Simulation summary

Formula	System	Theory	Remark	Core-level C 1s binding-energy shift (relative to C bonded to 3 C and Hf in gaseous Hf(MeCp)2Me(OMe)) [eV]
hydroxylated α-cristobalite SiO₂(101) (single silanols, 4.9 OH/nm²)	C atom (in C7H11HfO2; bonded to 3 C and Hf) of the adsorbed product of the step O-Hf(MeCp)2(OMe)* + H2O → O-Hf(MeCp)(OH)(OMe)* + MeCpH (earlier: Hf(MeCp)2Me(OMe) binds at O-H and loses Me as CH4), surface coverage 0.61 nm⁻²	PBEsol ΔSCF on r2SCAN+rVV10 geometries	not checked against measurements; the product may have lower forms	0.63